First-principles data

| formula | space group | system | method | remark | result |
|---|---|---|---|---|---|
| MoReS₂Se₂ | Cm | [010] axis strained uniaxially by -1.6% | PBE+D3(BJ) | - | calculated band gap 0.00 eV |
| ordered SrZr₀.₅Ti₀.₅O₃ | I4/m | - | r2SCAN | doubtful: it includes the strain energy of another functional's geometry | energy of formation -3.56 eV/atom |
| ordered AgCl₀.₈Br₀.₂ | C2/m | (001)-plane biaxial strain: +1.5% | MACE-MPA-0 (machine-learned potential) | - | volume 23.0 Å³/atom |
| CaPbHf₂O₆ | P4/mmm | - | PW91 | - | calculated smallest direct gap 3.123 eV |